1. bare, unpassivated (1-102) surface of the α polymorph of Al2O3, surface Al atom (bonded to 5 O, and to Cl of the adsorbate; 0.2 Å below the adsorbate-free surface's top heavy atom; one of 2 alike) beside intact adsorbed HfCl4, adsorbate coverage of 0.82 per nm²: HSE06 ΔSCF on r²SCAN+rVV10 geometries (remark: its lab check passed, but had no case like this; its calibration, in a metal, may not carry over) Al 2p3/2 binding energy (referenced to the vacuum level of the adsorbate-free surface, calibrated to one measured line) 79.14 eV